| Compound | Symmetry | Case | Functional | Remark | Result |
|---|---|---|---|---|---|
| CdAgCu | I4mm | - | DFT-PBEsol | - | lowest zone-centre optic mode frequency (negative when imaginary) 120.4 cm-1; phonon-limited in-plane resistivity ρab at 300 K 4.297 μΩ cm; phonon-limited resistivity along the c axis at 300 K 5.381 μΩ cm; e-ph coupling constant 0.290; electronic mean free path at T = 300 K 18.63 nm |
| VAg₂ | Cmcm | - | DFT (LDA) | not the ground state | D(E) averaged from about 0.2 eV below to about 0.2 eV above EF 1.083 states/eV per atom; maximum site-projected spin moment 0.000 μB |
| Na2TeI6 | P-31m | on the lattice of Ag2TeI6 | r2SCAN+D3(BJ) | - | lowest zone-centre optic mode frequency (negative when imaginary) 27.08 cm-1 |
| KTlO₂ | P3̄m1 | - | DFT-PBEsol | without LO-TO splitting | highest-frequency Γ mode without LO–TO splitting 415 cm-1 |
| Al₃InP₂AsSb | P1 | - | GFN1-xTB (tight binding) | - | volume per atom 23 Å³/atom |
| TaIrCoAl | R3m | - | PBEsol+DMFT | - | max. long-lived d moment (PM state) 1.626 μB; maximum instantaneous local moment of a d shell 1.901 μB |
| Co₅Si | Amm2 | - | DFT-r2SCAN | - | D(E) averaged from about 0.4 eV below to about 0.4 eV above EF 0.910 states/eV per atom; spin polarization around the Fermi energy -69.78 %; maximum site-projected spin moment 1.793 μB |
| La₂CoNiSe₆ | R3̄ | - | DFT-r2SCAN | - | ΔHf -1.2 eV/atom |
| MgLa₂Y | I4̄m2 | - | DFT-r2SCAN | without LO-TO splitting | highest-frequency Γ mode without LO–TO splitting 188 cm-1 |
| MgB2SiN4 | I-42m | - | r2SCAN+D3(BJ)-ATM | - | conduction-band effective mass 0.43 m_0 |
| Na₃HgF₆ | R3 | at 4 GPa | HSE12s | doubtful: a missing or small moment may come from starting with too little spin, or none | calculated Eg 0.0 eV |
| Cs₂SICl₃Br₂ | Fmm2 | - | DFT-PBEsol | - | longitudinal sound velocity vl (polycrystalline) 2.249 km s⁻¹; polycrystalline shear wave velocity 1.278 km s⁻¹; Debye temperature from elastic constants 132.5 K |
| MgAuIn | F4̄3m | - | PET-OMAD-S (machine-learned potential) | without LO-TO splitting | highest-frequency Γ mode without LO–TO splitting 208 cm-1 |
| VGaF6 | R-3 | +0.75% biaxial strain in the (0001) plane | HSE12s | without LO-TO splitting | highest-frequency Γ mode without LO–TO splitting 692 cm-1 |
| Hf₆ZrTiRh₄ | I4mm | - | LAK | doubtful: it includes the strain energy of another functional's geometry | E_mix (ref. Hf₃ZrRh₂ and Hf₃TiRh₂, both P4mm) 6.963 meV atom⁻¹ |
| ZrMoSi₂ | P2₁/m | - | DFT-PBEsol | - | Debye temperature from elastic constants 511.4 K |